First-principles data

We ran PBEsol on W2MoAl in #40 and found that its density of states within about 0.2 eV of the Fermi level is 0.432 states/eV per atom, its shear modulus (Hill average) is 143.1 GPa, its Young's modulus (Hill average) is 362.2 GPa, its Poisson's ratio (Hill average) is 0.266, its longitudinal speed of sound in a polycrystal is 5.765 km/s and its transverse speed of sound in a polycrystal is 3.257 km/s.
When K3Ta2AsO9 in P-3m1 is calculated with MACE-MPA-0 (machine-learned potential) (remark: without LO-TO splitting), the highest zone-center phonon is 862 cm⁻¹.
When CaMgIn in #129 (at 3 GPa) is calculated with HSE06, the density of states within about 0.2 eV of the Fermi level is 0.402 states/eV per atom.
When YFe2Ga2C in #123 ((001) in-plane biaxial strain of -1.5%) is calculated with HSE06, the density of states within about 0.2 eV of the Fermi level is 0.277 states/eV per atom, the energy relative to the unstrained cell is 8.348 meV/atom and the mean in-plane stress, positive in tension is -6.825 GPa.